PBE+D3(BJ) run on orthorhombic MoZrS4 (Pmmn), nanosheet, 1 layer finished: work function = 6.11 eV
GGA-PBE run on orthorhombic Co3Mn(1 1 0) slab (Pmmm), 4.0 Å film (remark: doubtful: the cells may differ in a second way, such as a distortion that only some of them made, so their differences needn't come from the stated change) finished: net magnetic moment = 2.25 μB per atom
LDA run on triclinic AlGaAs2 (P1), neutral point defect V_As (site 4 of 4), 32-atom cell, from the pure elements (remark: doubtful: it includes the strain energy of another functional's geometry) finished: formation energy = 3.94 eV
GGA-PBE run on CaMg2Cl6, nanosheet finished: electron affinity = 2.80 eV
GGA-PBE run on CuAu-ordered AgInSe2 (P-4m2) finished: shear modulus (Hill average) = 13.78 GPa, Young's modulus (Hill average) = 37.51 GPa, elastic constant C11 = 68.59 GPa, elastic constant C12 = 26.82 GPa, elastic constant C13 = 39.16 GPa, elastic constant C33 = 57.91 GPa
LDA run on rhombohedral AlGa2In2N5 (R3m), neutral point defect Al_In (site 2 of 2), 40-atom cell finished: mean outward shift of the defect site's first shell of neighbours = -0.133 Å, largest shift of a host atom = 0.139 Å
rSCAN run on trigonal Hg8ZnS3Te6 (P31m) (remark: doubtful: it includes the strain energy of another functional's geometry) finished: formation energy = -0.21 eV per atom
GGA-PBEsol run on CdAlGaS4 (I-4) finished: mean electronic relative permittivity = 5.732, long-wavelength refractive index (mean over directions) = 2.394, birefringence (extraordinary less ordinary index) = -0.023
GGA-PBEsol run on trigonal Zn3SeTe2 (P3m1), neutral point defect V_Zn (site 4 of 6), 36-atom cell, from the pure elements finished: formation energy = 1.91 eV
GGA-PBE run on TaNbC2 (P-3m1), Bi substituting for Nb, 1 in 8 finished: substitution energy = 6.38 eV
GGA-PBEsol run on cubic Al2Pd (Fm-3m), neutral point defect V_Al, 48-atom cell, Al-rich (remark: doubtful) finished: formation energy = 2.26 eV
GGA-PBEsol run on B2 MgAu finished: lattice constant a = 3.257 Å [expt.: a = 3.26 Å (CsCl type)]
PBEsol0 run on HfTiGe2Te8, sheet finished: ionization potential = 5.43 eV
GGA-PBEsol run on HZO (HfZrO4), (001)-oriented slab, about 7 Å thick ({100} on the underlying tetragonal axes) finished: lattice constant a = 3.570 Å, lattice constant b = 5.153 Å, mean distance to the nearest neighbour = 2.008 Å, height between the outermost atoms = 5.677 Å
r2SCAN+rVV10 run on Na4MoWO8 (F-43m) finished: volume = 13.1 Å³ per atom
GGA-PBEsol run on rhombohedral zinc silicon nitride (ZnSiN2) (R3m), (11-20) slab, 7.6 Å film finished: electron affinity = 4.34 eV
PET-OMAD-S (machine-learned potential) run on orthorhombic NbTaO5 (Pmm2), neutral point defect Nb_Ta (5-fold site), 28-atom cell, from the pure elements finished: formation energy = 0.63 eV
GGA-PBEsol run on hexagonal titanium monoselenide (TiSe) (P63/mmc), (10-10) slab, 5.8 Å film finished: work function = 3.91 eV
PBE+D3(BJ) run on trigonal MoWS3Se (P3m1), point defect Re_Mo, 1 in 4 finished: substitution energy = 1.89 eV
GGA-PBE run on trigonal lanthanum yttrium oxide (LaYO3) (P3m1), (11-20) slab, 5.7 Å film (remark: doubtful: it includes the strain energy of another functional's geometry) finished: surface energy = 1.11 J/m²
GGA-PBE run on La-123 (La-123), neutral point defect V_O (site 2 of 4), 26-atom cell (remark: doubtful) finished: density of states within about 0.4 eV of the Fermi level = 0.283 states/eV per atom
revPBE run on MgCd2ZnO4 (Pm), neutral O interstitial, 32-atom cell finished: theoretical widest gap near the Fermi level = 0.707 eV, theoretical gap between filled and empty levels = 0.707 eV
r2SCAN+rVV10 run on monoclinic WNbTaS6 (Cm), nanosheet, 2 layers (remark: doubtful) finished: ionization potential = 5.99 eV
GGA-PBEsol run on orthorhombic Ti2SnZrBa4O12 (Pmm2) finished: volume = 13.6 Å³ per atom